First-principles data

1. CsHoTe2 [No. 194]: r2SCAN+rVV10 elastic shear modulus 19 GPa, E 47 GPa
2. SnGeO4 [Cmmm]: r2SCAN+rVV10 elastic shear modulus 118 GPa, E 303 GPa
3. MoMn3B4 [No. 6]: r2SCAN elastic shear modulus 183 GPa, E 439 GPa
4. Ca3Cu2O5 [No. 71]: r2SCAN elastic shear modulus 72 GPa, E 181 GPa
5. Pd3Pt2 [No. 139]: PBEsol elastic shear modulus 63 GPa, E 175 GPa
6. PdSb2 [Pa-3]: r2SCAN elastic shear modulus 37 GPa, E 98 GPa
7. CaAlO(BO3) [No. 37]: r2SCAN elastic shear modulus 30 GPa, E 81 GPa
8. ordered Mg0.2Zn0.8Se [No. 82]: r2SCAN+rVV10 elastic shear modulus 26 GPa, E 69 GPa
9. Li3YBi2 [No. 164]: r2SCAN+rVV10 elastic shear modulus 33 GPa, E 78 GPa
10. WTeSe [No. 164]: r2SCAN+D4 elastic shear modulus 33 GPa, E 79 GPa
11. Pr2BiN [No. 129]: r2SCAN+rVV10 elastic shear modulus 25 GPa, E 67 GPa
12. YScO2 [R-3m]: r2SCAN elastic shear modulus 57 GPa, E 149 GPa
13. K3GaO3 [No. 12]: r2SCAN elastic shear modulus 18 GPa, E 48 GPa
14. Si2BP [No. 17]: r2SCAN elastic shear modulus 100 GPa, E 234 GPa
15. Rh13Pt3 [No. 38]: r2SCAN elastic shear modulus 149 GPa, E 379 GPa
16. Cs2NdP5O15 [Cc]: r2SCAN elastic shear modulus 27 GPa, E 72 GPa
17. monazite-type calcium selenate: r2SCAN elastic shear modulus 34 GPa, E 87 GPa
18. zinc cyanamide [No. 166]: r2SCAN+rVV10 elastic shear modulus 31 GPa, E 87 GPa
19. Na8BeAl4Si7O24Cl2 [P-4]: r2SCAN elastic shear modulus 29 GPa, E 64 GPa
20. MgTaIr2 [No. 139]: r2SCAN elastic shear modulus 123 GPa, E 315 GPa
21. Sr4PtCu3 [No. 25]: PBEsol elastic shear modulus 20 GPa, E 50 GPa
22. Pt2Al3 [P-3m1]: r2SCAN elastic shear modulus 85 GPa, E 219 GPa
23. ordered Hf0.25Ti0.75C [No. 221]: r2SCAN elastic shear modulus 190 GPa, E 456 GPa
24. Fe4OF6 [C2/c]: r2SCAN+U elastic shear modulus 38 GPa, E 102 GPa